r2SCAN meta-GGA run on Mg₃Ta₂N₄ (space group P6₃/mmc, hexagonal) finished: formation energy = -1.08 eV per atom